amorphous InGaZnO4 (cooled at 270 K/ps), O atom (neighbours Ga at 1.83 Å (which has 4 O), Zn at 1.83 Å (3 O), Zn at 1.94 Å (4 O); 2.72 Å from the defect) at an O vacancy holding one H (charge -1; as H on metal; the missing O was bonded to 1 In, 1 Ga and 2 Zn; nearest metals Ga at 1.9 Å, Zn at 2.4 Å, Zn at 2.5 Å, In at 2.9 Å and Ga at 3.4 Å) by LAK on r2SCAN geometries (remark: such values missed their lab check; a learned potential made the glass; it may ionize in a larger cell; metals trap two of the electrons, and in HSE06 such forms are almost never as stable as charge +1) -> quadrupole coupling C_Q of ¹⁷O 4.04 MHz, field-gradient asymmetry η 0.52
non-crystalline In–Ga–Zn oxide with [In]:[Ga]:[Zn] = 2:1:1, O atom (neighbours Ga at 1.90 Å (which has 4 O), In at 2.06 Å (4 O), In at 2.14 Å (6 O); 2.94 Å from the defect) at an O vacancy holding one H (charge +1; as H on metal; the missing O was bonded to 1 In, 1 Ga and 1 Zn; nearest metals Ga at 1.8 Å, In at 2.3 Å, Zn at 2.6 Å, Ga at 3.3 Å and Zn at 3.5 Å) by LAK on r2SCAN geometries (remark: such values missed their lab check; a learned potential made the glass) -> quadrupole coupling C_Q of ¹⁷O 4.62 MHz, field-gradient asymmetry η 0.69
amorphous In-Ga oxide (In:Ga = 1:1), O atom (bonded to 1 In and 3 Ga at 1.85 to 2.58 Å), defect-free, quenched sample 2 by DFT-r2SCAN (remark: such values missed their lab check; a learned potential made the glass) -> quadrupole coupling C_Q of ¹⁷O -4.32 MHz, field-gradient asymmetry η 0.84
amorphous In-Ga-Zn oxide (In:Ga:Zn = 3:1:2), O atom (bonded to 1 In and 3 Zn at 1.99 to 2.07 Å), defect-free, quenched sample 3 by LAK on r2SCAN geometries (remark: such values missed their lab check; a learned potential made the glass) -> quadrupole coupling C_Q of ¹⁷O -1.48 MHz